Simulation summary

When BaRh2Ga2 in I4/mmm is calculated with r2SCAN, the bulk modulus is 54 GPa. We ran r2SCAN on Th7Ru3 in P63mc and found that its bulk modulus is 78 GPa. When Mn₅Pd₂Rh in I4/mmm, #139 is calculated with r2SCAN, the bulk modulus is 135 GPa. We ran r2SCAN on In₂NiTi in Cmcm, #63 and found that its bulk modulus is 102 GPa. When Bi₄CdLa₂ in I-4m2, #119 (treated as non-magnetic) is calculated with r2SCAN, the bulk modulus is 47 GPa. We ran r2SCAN on ScBeSi in P-62m and found that its bulk modulus is 104 GPa. We ran r2SCAN on MgAlB2 in R3m and found that its bulk modulus is 124 GPa. When BaIrP in P213 is calculated with r2SCAN, the bulk modulus is 101 GPa.